1. clean Au(111) single-crystal surface, ordered monolayer of the phosphonic acid C4H11O3P (R-PO(OH)2 → RPO3H* + ½ H2, R = butyl): rev-vdW-DF2 (remark: not checked against measurements; without the herringbone reconstruction; a small difference, which magnifies errors) grafting energy per additional molecule between grafting densities of 3.43 and 3.92 nm⁻² (negative = favourable) -0.5 eV, grafting energy per additional molecule between grafting densities of 3.92 and 4.58 nm⁻² (negative = favourable) -0.9 eV
2. the gas-phase dissociative ionization e⁻ + W(C6H6)(CO)2 → W(CO)2⁺ + C6H6 + 2 e⁻: PBE0-D3(BJ)//ωB97X-D3(BJ) (remark: not checked against measurements; a ground state's spin is unsure) 0 K thermochemical threshold energy 10.86 eV
3. hydroxylated monoclinic HfO2(-111) slab carrying 2.3 bridging and 2.3 terminal OH groups per square nanometer, band of the rock of CH3 bonded to Si (mixed with the bend of OH bonded to two Hf; antisymmetric Si-C stretch of CH3 bonded to Si; the 2nd highest in wavenumber of 3 such; 2 modes per cell) at the reacting site after the step O-H* + SiMe3Cl → O-SiMe3* + HCl, 1.3 nm² surface cell: r2SCAN+rVV10 (remark: such values missed their lab check in r2SCAN+rVV10; the product may have lower forms) intensity-weighted band center in the harmonic approximation 764 cm-1
4. gas-phase reaction LaH3 → LaH2 + H: a collision-limit estimate on ωB97M-V//PBE0-D3(BJ) (remark: not checked against measurements) upper limit of log10 k∞ (k∞ in s⁻¹) at 200 °C -16.6, upper limit of log10 k∞ (k∞ in s⁻¹) at 300 °C -10.9, upper limit of log10 k∞ (k∞ in s⁻¹) at 400 °C -6.9
5. I atom transfer from adsorbed SiI3 to the Si-terminated NbSi2(10-12) surface, leaving SiI2*: optB88-vdW//rev-vdW-DF2 (remark: not checked against measurements; the surface itself rearranges) ΔE_r (each adsorbed species calculated separately) -0.49 eV
6. clean AlN(10-10) surface, neutral Ga atom on Al's site, 1.23 nm² supercell: rev-vdW-DF2//r2SCAN+rVV10 (remark: r2SCAN+rVV10 missed its lab check) segregation energy, 6th atomic layer → first (top) atomic layer (negative = favourable) -0.37 eV, E(layer 2) − E(layer 6) 0.08 eV, ΔE_seg(L6→L3), negative for favourable segregation -0.04 eV, ΔE_seg (L6 → L4), <0 favourable -0.01 eV
7. wz-AlN:Mg,Si with 12.5% Mg and 12.5% Si as percentages of all cation sites, fully relaxed, single Al36Mg6Si6N48 SQS: r2SCAN+rVV10 calculated density 3.239 g cm⁻³, effective polar phonon frequency perpendicular to c 656 cm-1, ω_eff,∥ of the polar phonons (∥ c) 609 cm-1
8. intermetallic HgIn (#166), relaxed using the r2SCAN functional: r2SCAN + Boltzmann transport with a constant mean free path (remark: not checked against measurements) orbital magnetoresistance with the field perpendicular to the current (three-axis average, field × mean free path = 100 T nm) 1.1 %, orbital magnetoresistance with the field perpendicular to the current (three-axis average, field × mean free path = 1000 T nm) 28 %, orbital LMR at B × MFP = 100 T nm (mean of three axes) 0.66 %, orbital LMR at B × MFP = 1000 T nm (mean of three axes) 21 %
9. lone molybdenum adatom at a close-packed step on Mo(110) whose edge has antimony in every second site: transition-state theory on RPBE with r2SCAN+rVV10's prefactor (remark: the same calculation in r2SCAN+rVV10 missed its lab check on barriers; the adatom is metastable, as it's lower once it enters or rearranges the surface; the added element's arrangement is assumed) rate constant k(25 °C) per path for terrace hops 990 s⁻¹, rate constant k(100 °C) per path for terrace hops 74000 s⁻¹, rate constant k(250 °C) per path for terrace hops 1e+07 s⁻¹, rate constant k(400 °C) per path for terrace hops 1.5e+08 s⁻¹
10. hydroxylated hexagonal La2O3(0001), with 10.0 OH per nm², surface O atom (bonded to H and 2 La, and to Mo of the adsorbate; donating an H bond to O; 0.3 Å below the adsorbate-free surface's top heavy atom) beside the adsorbed product of the step O-H* + MoO2Cl2 → O-MoO2Cl* + HCl, coverage 0.83 per nm²: r2SCAN ΔSCF on r2SCAN+rVV10 geometries (remark: its lab check passed, but had no case like this; one of several forms of this termination; the surface is metastable, as it has a lower form; the substrate's O line converged slowly; the product may have lower forms) initial-state contribution to the substrate-referenced oxygen 1s binding-energy shift 2.14 eV
11. otherwise H-covered 4H-SiC(0001) with bilayer steps, reaction NH3(g) → NH2* + H* (dissociative adsorption; NH2 goes to the Si atom and H to the C atom) at an atom of a step's edge and a top atom bonded to it (bare C and bare Si), 2.62 nm² cell: r2SCAN+rVV10 N-Si bond length of the newly formed bond in the product 1.72 Å, H-C bond length of the newly formed bond in the product 1.10 Å
12. polar Pca2₁ phase of Hf0.5Zr0.5O2 with 6.25 cat.% Gd and compensating vacancies on 1.56% of O sites, uniform cation-plane-crossing switching path through Pbcm (oxygen crosses), (001) film, ε_biax = +3%, one quasirandom Hf15Zr15Gd2O63 cell: PBEsol (remark: the same calculation in r2SCAN+rVV10 missed its lab check; real films switch at far lower fields) intrinsic coercive field for forward switching, from the steepest slope of the energy path 15.8 MV/cm, intrinsic E_c from the steepest slope of the path (backward) 15.3 MV/cm
13. CO adsorbed on the (111) face of NiSi terminated by both nickel and silicon and already bearing 13.0 silicon adatoms per square nanometer, supercell area of 1.16 nm²: rev-vdW-DF2 Bader charge on the adsorbate (net) -1.22 e, work function change upon adsorption, ΔΦ 0.39 eV, highest harmonic wavenumber of the adsorbate 1624 cm-1
14. the reaction AlH2Cl* → AlH2* + Cl* on Ru(0001): optB88-vdW//rev-vdW-DF2 (remark: the same calculation in rev-vdW-DF2 missed its lab check; the saddle is mainly another motion than the bond's breaking) E_a from the adsorbed reactant 0.66 eV, transition-state level on the energy profile, with the gas-phase reactant as zero -2.78 eV
15. (-111) TB in monoclinic ZrO2: r2SCAN (remark: may depend on the cell's size) largest interstitial void radius, measured to the nearest nucleus 2.10 Å
16. dissociation of adsorbed Al(CH3CH(CH2)CH3)2Cl into adsorbed Al(CH3CH(CH2)CH3)Cl and CH3CH(CH2)CH3 on Al-terminated RuAl(100): harmonic transition-state theory on r2SCAN+rVV10//rev-vdW-DF2 (remark: the same calculation in rev-vdW-DF2 missed its lab check on barriers) log10 of the rate constant of the forward reaction in s⁻¹ at 200 °C 1.4, log10 of the rate constant of the forward reaction in s⁻¹ at 300 °C 3.4, log10 of the rate constant of the forward reaction in s⁻¹ at 400 °C 4.9, lg(k_rev/s⁻¹) at 300 °C, site-normalised, unit coverages 7.0, log10 of the reactive sticking coefficient at 300 °C 0.0